Calculated properties

| compound | symmetry | case | theory | remark | result |
|---|---|---|---|---|---|
| α-cristobalite SiO2(101) slab bearing 4.9 single silanols (≡Si-OH) per square nanometer of surface | - | band of the O-H stretch of hydrogen-bonded OH bonded to Si (the higher in wavenumber of 2 such; one mode per cell) at the reacting site before the step Ta-O-H* + HfCl4 → Ta-O-HfCl3* + HCl (earlier: TaCl5 binds at O-H and loses Cl as HCl, then H2O replaces the grafted group's Cl with OH, releasing HCl (four times)), 1.6 nm² supercell | PBEsol | such values missed their lab check in r2SCAN+rVV10 | harmonic vibrational frequency 3372 1/cm |
| bare Mo(110) surface | - | band of the bend of CH bonded to two C and Co (the 2nd highest in wavenumber of 6 such; one mode per cell) at the reacting site after the step CoCp(CO)2 → Co(C5H5)(CO)* + CO*, 1.1 nm² supercell | r2SCAN+rVV10 | such values missed their lab check in r2SCAN+rVV10; the product may have lower forms | harmonic vibrational frequency 1264 1/cm; harmonic wavenumber after deuteration (H → D) 993 1/cm |
| hydroxyl-terminated monoclinic HfO2(-111) with 2.3 terminal and 2.3 bridged OH per nm² | - | band of the bend of OH bonded to two Hf (mixed with the skeletal bend at Mo bonded to five F and two O; symmetric Mo-F stretch of F bonded to Hf and Mo; the lower in wavenumber of 2 such; one mode per cell) at the reacting site before the step O-MoF5* + H2O → O-MoF4(OH)* + HF (earlier: MoF6 binds at O-H and loses F as HF), 1.3 nm² supercell | r2SCAN+rVV10 | such values missed their lab check in r2SCAN+rVV10; other bonds also changed, which the equation doesn't show; less sure, as it couples to atoms that were held | harmonic vibrational frequency 358 1/cm |
| AlN(10-10) surface with each top-layer Al capped by one NH2 and each top-layer N by one H | - | band of the N-H stretch of NH bonded to three Al (one mode per cell) at the reacting site after the step N-H* + N-Hf(NH2)3* → (N)2Hf(NH2)2* + NH3 (earlier: HfCl4 binds at N-H and loses Cl as HCl, then NH3 replaces the grafted group's Cl with NH2, releasing HCl (three times)), 0.9 nm² supercell | rev-vdW-DF2 | the product may have lower forms | harmonic vibrational frequency 3266 1/cm |
| 2H-tungsten diselenide | P6_3/mmc, no. 194 | Re_W-H_i, 2H polytype, at the measured lattice, charge 0, C2v symmetry, local vibrational mode: the 3rd highest of 3, a bend or wag of H across its bonds to W and W | PBEsol | - | harmonic frequency 814 1/cm |
| a-InGaZnO4 surface at a coverage of 6.9 OH/nm² | - | band of the Si-O stretch of OH bonded to Si (mixed with the Si-O stretch of O bonded to Ga and Si; one mode per cell) at the reacting site after the step O-Si(SiCl3)Cl2* + H2O → O-Si(SiCl3)Cl(OH)* + HCl (earlier: Si2Cl6 binds at O-H and loses Cl as HCl; SiCl3 = trichlorosilyl), 1.2 nm² supercell | r2SCAN+rVV10 | such values missed their lab check in r2SCAN+rVV10; one small patch, and a learned potential made the glass; the product may have lower forms | harmonic vibrational frequency 936 1/cm; harmonic wavenumber after deuteration (H → D) 938 1/cm |
| β-silicon nitride | - | B_Si-P_Si, charge +1, C1 symmetry, local vibrational mode: the 2nd highest of 2 found about its light atoms, in a phonon gap | HSE06 at r2SCAN's lattice | its lab check passed, but had no case like this; the defect has a further local mode, which wasn't calculated; may lie within the host's longitudinal optical band | vibrational wavenumber in the harmonic approximation using a cell with 84 sites and a single k point 773 1/cm |
| bare Ir(111) | - | band of the bend of IrH bonded to 9 Ir (the lower in wavenumber of 2 such; one mode per cell) at the reacting site after the step GeH4 → GeH3* + H*, 1.0 nm² cell | r2SCAN+rVV10 | such values missed their lab check in r2SCAN+rVV10; the product may have lower forms | harmonic vibrational frequency 400 1/cm; harmonic wavenumber after deuteration (H → D) 284 1/cm |